{"formula": "tantalum phosphide", "sg": "I4₁md, No. 109", "case": "under biaxial strain of +3% in the (100) plane, other dimensions fixed", "xc": "r²SCAN", "avg. NN distance rNN [Å]": 2.576, "distance from phosphorus to the closest atom in its first coordination shell [Å]": 2.572, "first-shell P bond distance (max.) [Å]": 2.591}
{"formula": "ordered CaTe₀.₅Se₀.₅S", "sg": "Pm, No. 6", "case": "at the lattice parameters of Ba₂TeSeS₂", "xc": "rev-vdW-DF2", "avg. NN distance rNN [Å]": 2.512, "average distance from the Ca site to its 9 nearest neighbors [Å]": 3.276}
{"formula": "Cu₄MgTa", "sg": "F4̄3m, No. 216", "case": "under biaxial strain of +1.5% in the (001) plane, other dimensions fixed", "xc": "r²SCAN", "avg. NN distance rNN [Å]": 2.585, "distance from tantalum to the closest atom in its first coordination shell [Å]": 2.861, "first-shell Ta bond distance (max.) [Å]": 3.009}
{"formula": "BaInNi₄O₇", "sg": "F4̄3m, No. 216", "case": "moments at tetrahedral angles", "xc": "PBEsol", "avg. NN distance rNN [Å]": 1.993}
{"formula": "HfSSe", "case": "2D sheet", "xc": "r²SCAN", "avg. NN distance rNN [Å]": 2.584, "vertical height h between the lowest and highest atoms [Å]": 2.974, "unit cell dimension a [Å]": 3.703, "average distance from the Hf site to its 6 nearest neighbors [Å]": 2.606}
{"formula": "Ag₄Sc₅Sn", "sg": "P4/mmm, No. 123", "case": "at the lattice parameters of Sc₅Ag₄Al", "xc": "r²SCAN", "avg. NN distance rNN [Å]": 2.936, "average distance from the Sn site to its 8 nearest neighbors [Å]": 3.055}
{"formula": "CrAuSe4", "sg": "P2/m", "case": "spins up-up-down", "xc": "PBEsol", "avg. NN distance rNN [Å]": 2.479}
{"formula": "Ti6IrCo", "sg": "I4/mmm", "case": "+4.5% shear strain between [110] and [001]", "xc": "PBEsol", "avg. NN distance rNN [Å]": 2.610, "distance from titanium to the closest atom in its first coordination shell [Å]": 2.565, "first-shell Ti bond distance (max.) [Å]": 3.323}
{"formula": "BaCaGeS₄", "sg": "P2₁/m, No. 11", "case": "uniaxially strained by -3% along [100], zero transverse strain", "xc": "r²SCAN", "avg. NN distance rNN [Å]": 2.407, "distance from calcium to the closest atom in its first coordination shell [Å]": 2.806, "first-shell Ca bond distance (max.) [Å]": 2.929}
{"formula": "Ag₇Co₃", "sg": "C2/m, No. 12", "case": "at the lattice parameters of Co₃Pt₇", "xc": "PBEsol", "avg. NN distance rNN [Å]": 2.575, "average distance from the Ag site to its 12 nearest neighbors [Å]": 2.703}
{"formula": "C₆H₈Br₄Hg₂N₂", "sg": "P1̄, No. 2", "case": "at the lattice parameters of C₆H₈Cl₄Hg₂N₂", "xc": "r2SCAN+D3(BJ)", "avg. NN distance rNN [Å]": 1.520, "avg. 1NN shell distance (Br site) [Å]": 2.555}
{"formula": "AsBa₂BiZn", "sg": "P2₁/m, No. 11", "case": "under biaxial strain of -3% in the (010) plane, other dimensions fixed", "xc": "HSE06", "avg. NN distance rNN [Å]": 2.748, "distance from bismuth to the closest atom in its first coordination shell [Å]": 2.779, "first-shell Bi bond distance (max.) [Å]": 2.779}
{"formula": "Mo₃PtS₇Te", "sg": "Pm, No. 6", "case": "uniaxially strained by +2.4% along [100], zero transverse strain", "xc": "r2SCAN+D3(BJ)", "avg. NN distance rNN [Å]": 2.411, "distance from tellurium to the closest atom in its first coordination shell [Å]": 2.719, "first-shell Te bond distance (max.) [Å]": 2.736}
{"formula": "CoFe₁₄Mn", "sg": "Cmmm, No. 65", "case": "uniaxially strained by +1% along [100], zero transverse strain", "xc": "PBEsol", "avg. NN distance rNN [Å]": 2.417, "distance from manganese to the closest atom in its first coordination shell [Å]": 2.411, "first-shell Mn bond distance (max.) [Å]": 2.423}
{"formula": "ordered Hg₀.₆Zn₀.₄Se₀.₄Te₀.₆", "sg": "Imm2, No. 44", "case": "at the lattice parameters of Cd₃Zn₂Se₂Te₃", "xc": "r²SCAN", "avg. NN distance rNN [Å]": 2.662, "average distance from the Hg site to its 4 nearest neighbors [Å]": 2.789}
{"formula": "AuGeInSe₄", "sg": "I4̄, No. 82", "case": "at the lattice parameters of AgInGeSe₄", "xc": "HSE06", "avg. NN distance rNN [Å]": 2.455, "average distance from the Au site to its 4 nearest neighbors [Å]": 2.647}
{"formula": "MgGa2GeN4", "sg": "Pmm2", "case": "on the lattice of MgGa2SnN4", "xc": "r²SCAN", "avg. NN distance rNN [Å]": 1.927, "average distance from the Ge site to its 4 nearest neighbors [Å]": 1.937}
{"formula": "PdTi₅", "sg": "P4/mmm, No. 123", "case": "uniaxially strained by +1.6% along [001], zero transverse strain", "xc": "r²SCAN", "avg. NN distance rNN [Å]": 2.835, "distance from palladium to the closest atom in its first coordination shell [Å]": 2.789, "first-shell Pd bond distance (max.) [Å]": 2.919}
{"formula": "Al₃LaMg₄", "sg": "P4/mmm, No. 123", "case": "at the lattice parameters of Mg₄LaGa₃", "xc": "r²SCAN", "avg. NN distance rNN [Å]": 2.756, "avg. 1NN shell distance (Al site) [Å]": 2.690}
{"formula": "Na2BePbP2", "sg": "P3m1", "case": "-3% biaxial strain in the (0001) plane, other dimensions held", "xc": "HSE06", "avg. NN distance rNN [Å]": 2.549, "distance from lead to the closest atom in its first coordination shell [Å]": 2.584, "first-shell Pb bond distance (max.) [Å]": 2.584}
{"formula": "AgNi₂Ru₄", "sg": "Imm2, No. 44", "case": "at the lattice parameters of Ni₂AgCu₄", "xc": "r²SCAN", "avg. NN distance rNN [Å]": 2.515, "average distance from the Ru site to its 12 nearest neighbors [Å]": 2.564}
{"formula": "HfLa₂MgO₆", "sg": "R3, No. 146", "case": "at the lattice parameters of MgY₂HfO₆", "xc": "PBEsol", "avg. NN distance rNN [Å]": 2.080, "average distance from the La site to its 6 nearest neighbors [Å]": 2.487}
{"formula": "TaW4MoAs6", "sg": "P3m1", "case": "+1.6% uniaxial strain along [0001], other dimensions held", "xc": "r²SCAN", "avg. NN distance rNN [Å]": 2.545, "distance from tungsten to the closest atom in its first coordination shell [Å]": 2.528, "first-shell W bond distance (max.) [Å]": 2.589}
{"formula": "Na2Ga2SeTe3", "sg": "Fmm2", "case": "+2.4% biaxial strain in the (010) plane, other dimensions held", "xc": "PBEsol", "avg. NN distance rNN [Å]": 2.771, "distance from gallium to the closest atom in its first coordination shell [Å]": 2.461, "first-shell Ga bond distance (max.) [Å]": 2.663}
{"formula": "Nb2BiS6", "sg": "C2/m", "case": "-1.5% biaxial strain in the (001) plane, other dimensions held", "xc": "r²SCAN", "avg. NN distance rNN [Å]": 2.441, "distance from niobium to the closest atom in its first coordination shell [Å]": 2.383, "first-shell Nb bond distance (max.) [Å]": 2.528}
{"formula": "SeTeZr", "sg": "P3m1, No. 156", "case": "under biaxial strain of +2.4% in the (0001) plane, other dimensions fixed", "xc": "r2SCAN+rVV10", "avg. NN distance rNN [Å]": 2.807, "distance from tellurium to the closest atom in its first coordination shell [Å]": 2.905, "first-shell Te bond distance (max.) [Å]": 2.932}
{"formula": "ordered In₀.₂₅Ga₀.₅Al₀.₂₅As", "sg": "I4̄, No. 82", "case": "at the lattice parameters of InGa₂AlP₄", "xc": "HSE06", "avg. NN distance rNN [Å]": 2.389, "average distance from the As site to its 4 nearest neighbors [Å]": 2.413}
{"formula": "AlAs₃Ga₂", "sg": "Cmc2₁, No. 36", "case": "uniaxially strained by -1.5% along [100], zero transverse strain", "xc": "HSE06", "avg. NN distance rNN [Å]": 2.438, "distance from arsenic to the closest atom in its first coordination shell [Å]": 2.435, "first-shell As bond distance (max.) [Å]": 2.460}
{"formula": "ordered In₀.₇₅Ga₀.₂₅Sb", "sg": "I4̄2m, No. 121", "case": "uniaxially strained by +2% along [110], zero transverse strain", "xc": "r²SCAN", "avg. NN distance rNN [Å]": 2.753, "distance from antimony to the closest atom in its first coordination shell [Å]": 2.691, "first-shell Sb bond distance (max.) [Å]": 2.870}
{"formula": "Pb₂Sr", "sg": "P2₁/m, No. 11", "case": "at the lattice parameters of SrSb₂", "xc": "PBEsol", "avg. NN distance rNN [Å]": 3.222, "average distance from the Pb site to its 2 nearest neighbors [Å]": 3.198}
{"formula": "In4Al2P5As", "sg": "P3m1", "case": "on the lattice of In4Ga2P5As", "xc": "r²SCAN", "avg. NN distance rNN [Å]": 2.476, "average distance from the Al site to its 4 nearest neighbors [Å]": 2.445}
{"formula": "NiO₆Y₂Zn", "sg": "R3̄, No. 148", "case": "at the lattice parameters of Y₂PdZnO₆", "xc": "HSE06", "avg. NN distance rNN [Å]": 1.997, "average distance from the Ni site to its 6 nearest neighbors [Å]": 1.901}